Calculated properties

According to r²SCAN+rVV10 on r²SCAN geometries, an extra Mg atom in amorphous La2O3 (charge +2, Fermi level at mid-gap, mean over cells' lowest sites) (remark: not checked against measurements; a learned potential made the glass; the glass settled further in some cells) has a solution energy relative to bulk Mg of -3.45 eV and a solution energy relative to a free magnesium atom of -5.26 eV.
According to RPBE on r²SCAN geometries, the point defect Ca_Hf in HfN [Fm3̄m] (chemical-potential range limited by precipitation of the pure elements or by vacancies forming spontaneously, without other compounds as competing phases) (remark: not checked against measurements) has a solution energy of Ca under Hf-rich conditions, relative to bulk Ca of 0.08 eV and a solution energy of Ca under N-rich conditions, relative to bulk Ca of -0.69 eV.
At the optB86b-vdW on r²SCAN geometries level, the point defect Li_Mo in Mo₃Si [Pm3̄n] (chemical-potential range limited by precipitation of the pure elements or by vacancies forming spontaneously, without other compounds as competing phases) (remark: not checked against measurements) shows a solution energy of Li under Mo-rich conditions, relative to bulk Li of 1.14 eV and a solution energy of Li under Si-rich conditions, relative to bulk Li of 0.73 eV.
According to optB86b-vdW on r²SCAN geometries, Ca on Nb's site in NbAl3 [I4/mmm] (rich limits set by the pure elements or spontaneous vacancies, ignoring other compounds) (remark: not checked against measurements) has a solution energy of Ca under Nb-rich conditions, relative to bulk Ca of 2.20 eV and a solution energy of Ca under Al-rich conditions, relative to bulk Ca of 0.52 eV.
At the optB86b-vdW on r²SCAN geometries level, the point defect Y_Ti in Ti₂N [P4₂/mnm] (remark: not checked against measurements) shows an Y impurity formation energy, referenced to bulk Y and bulk Ti of 1.88 eV.
According to optB86b-vdW on r²SCAN geometries, the point defect La_Al in AlTi₂N [P6₃/mmc] (remark: not checked against measurements) has a La impurity formation energy, referenced to bulk La and bulk Al of 2.77 eV.
According to PBEsol on r²SCAN geometries, niobium interstitial in amorphous W₂C (seeded in the largest open-volume sites and relaxed, site-averaged) (remark: not checked against measurements; a learned potential made the glass; an estimate, as the glass settled further at some sites) has a solution energy relative to bulk Nb of 0.15 eV.
According to PBEsol on r²SCAN geometries, the point defect In_Mo in MoSi₂ [I4/mmm] (remark: not checked against measurements; may not be converged with the cell's size) has an In impurity formation energy, referenced to bulk In and bulk Mo of 5.29 eV.
At the DD-PBE0 on r²SCAN geometries level, iridium interstitial in amorphous La₂Hf₂O₇ (charge state q = +3, electron chemical potential at midgap, average over the cells' most stable sites) (remark: not checked against measurements; a learned potential made the glass; the glass settled further in some cells) shows a solution energy relative to a free iridium atom of -3.09 eV.
According to RPBE on rescaled r²SCAN geometries, the V_Pt–P complex in Al₂Pt [Fm3̄m] (P coordination: 8 Al, incl. E_f(V_Pt) vs. elemental Pt, P source: P2 gas) (remark: not checked against measurements) has a dissolution energy neglecting zero-point vibrations of 0.57 eV and a heat of solution with the ZPE correction calculated in r2SCAN of 0.59 eV.
At the r²SCAN level, the point defect Na_Ta in Ta₄N₃ [I4/mmm] (vacancy-ordered rock-salt structure, lowest-energy inequivalent site) (remark: not checked against measurements; the ideal crystal is unstable in this method) shows a Na impurity formation energy, referenced to bulk Na and bulk Ta of 0.52 eV.
According to RPBE on rescaled r²SCAN geometries, the point defect Pᵢ in IrO₂ [P4₂/mnm] (stablest site, P surrounded by 3 O atoms, host Ir shifted off lattice sites, P extracted from PH₃ with H₂ evolved) (remark: not checked against measurements) has a dissolution energy neglecting zero-point vibrations of 2.14 eV and a heat of solution with the ZPE correction calculated in r2SCAN of 2.03 eV.
At the RPBE on rescaled r²SCAN geometries level, the V_Ta–Cl complex in TaSi₂ [P6₂22] (Cl with 5 Si and 1 Ta neighbors, incl. vacancy formation, μ_Cl from HCl with H₂ released, μ_Ta from pure Ta) (remark: not checked against measurements) shows a dissolution energy neglecting zero-point vibrations of 6.66 eV and a heat of solution with the ZPE correction calculated in r2SCAN of 6.66 eV.
At the r²SCAN level, the point defect Ge_Zr in ZrN [Fm3̄m] (chemical-potential range limited by precipitation of the pure elements or by vacancies forming spontaneously, without other compounds as competing phases) (remark: not checked against measurements) shows a solution energy of Ge under Zr-rich conditions, relative to bulk Ge of 5.29 eV and a solution energy of Ge under N-rich conditions, relative to bulk Ge of 3.08 eV.
According to r²SCAN, an extra Co atom in amorphous Hf2Si2O5N2 (charge -1, Fermi level at mid-gap, mean over cells' lowest sites) (remark: not checked against measurements; a learned potential made the glass) has a solution energy relative to bulk Co of 2.69 eV and a solution energy relative to a free cobalt atom of -1.94 eV.
At the r²SCAN+rVV10 level, one HF molecule in borosilicate glass (Si₃₀B₈O₇₂ model, Si:B = 15:4) (at the minimum-energy site of one simulation cell, centre 2.7 Å from the closest atom of the guest-free glass, closest contact H···O = 1.73 Å) (remark: not checked against measurements; the glass is a bond-switching model) shows a solution energy E_sol (gas-phase reference, negative = bound) of -0.57 eV and an E_sol(with ZPE) − E_sol(without ZPE) of 0.07 eV.